Computed values

PBEsol on rescaled r2SCAN geometries run on copper dialuminide (I4/mcm), C in an interstitial position, CH4 and H2 partial pressures of 1 bar each, compound formation neglected (remark: not checked against measurements) finished: log10 of the solubility in C atoms per host atom (100 °C) = -25.9, log10 of the solubility in C atoms per host atom (400 °C) = -12.3, log10 of the solubility in C atoms per host atom (800 °C) = -5.7
PBE0-D3(BJ) run on gaseous SiH2(NH3) finished: Si-H distance (centre to ligand) = 1.528 Å, Si-N distance (centre to ligand) = 2.035 Å, intrinsic atomic orbital charge on the central Si = -0.01 e, Bader charge on the central Si = 1.35 e
rev-vdW-DF2 run on cyclo[CCHCHCHCH] adsorbed on Hf/N-terminated HfN(100) (remark: the program warned about an electronic state) finished: net Bader charge on the adsorbate = -1.19 e, work function change on adsorption (one adsorbate per 1.03 nm²) = 0.58 eV, highest harmonic wavenumber of the adsorbate = 3093 cm-1
r2SCAN meta-GGA run on amorphous In-Ga-Zn oxide (In:Ga:Zn = 5:1:3), In atom (bonded to 5 O; 2.68 Å from the defect) at interstitial H (charge +1; as a hydroxyl; nearest metals Zn at 2.2 Å, Ga at 2.5 Å, In at 2.7 Å, In at 2.7 Å and In at 2.7 Å) (remark: not checked against measurements; a learned potential made the glass; the structure isn't a minimum in HSE06; without the cell's charged background, about 0.2 eV higher per unit of positive charge; with the core hole its sign may differ) finished: initial-state In 1s binding-energy shift (relative to its element's mean in the defect-free film) = 0.59 eV, initial-state In 1s binding-energy shift (relative to the same atom without the defect) = 0.40 eV
RPBE//rev-vdW-DF2 run on adsorbed C6H6 on the (321) surface of molybdenum, 1.67 nm² of surface per periodic cell (remark: not checked against measurements) finished: mean adsorption energy per adsorbate (negative if bound) (0.6 per nm²) = -0.98 eV, mean adsorption energy per adsorbate (negative if bound) (1.2 per nm²) = -0.95 eV, mean adsorption energy per adsorbate (negative if bound) (1.8 per nm²) = -0.93 eV, mean adsorption energy per adsorbate (negative if bound) (2.4 per nm²) = -0.69 eV
CCSD(T)//ωB97X-D3(BJ) run on polar dissociation of an isolated ZrH2F molecule to ZrHF⁺ and H⁻ by electron impact (remark: not checked against measurements) finished: thermochemical threshold energy at 0 K = 9.52 eV
r2SCAN ΔSCF run on ZB gallium monoarsenide, Hf substitutional on Ga, charge +1, atom: Ga with 4 As at 2.44 to 2.48 Å, 4.1 Å from the defect (remark: such values missed their lab check, which had only other elements; one k-point can split like atoms by about 0.3 eV) finished: core-level Ga 2p binding-energy shift (relative to the perfect crystal) = 0.27 eV, initial-state part of the Ga 2p shift (relative to the perfect crystal) = 0.28 eV, final-state (screening) part of the Ga 2p shift (relative to the perfect crystal) = -0.01 eV
optB88-vdW//rev-vdW-DF2 run on CH3CH2CHCH2 adsorbed on the Ru(10-11) surface (remark: the same calculation in rev-vdW-DF2 missed its lab check on binding energies) finished: harmonic free energy of adsorption at 10 Pa (200 °C) = -0.34 eV, harmonic free energy of adsorption at 10 Pa (300 °C) = -0.06 eV, harmonic free energy of adsorption at 10 Pa (400 °C) = 0.21 eV